Simulation summary

Calculations on trigonal HfZr2S6 in P-31m with LDA (remark: doubtful: it includes the strain energy of another functional's geometry) yield an energy of mixing from HfS2 and ZrS2 in the P-3m1 structure of 0.360 meV/atom.

Calculations on trigonal Hf2ZrS6 in P-31m with r2SCAN+rVV10 (remark: doubtful: it includes the strain energy of another functional's geometry) yield an energy of mixing from HfS2 and ZrS2 in the P-3m1 structure of 0.693 meV/atom.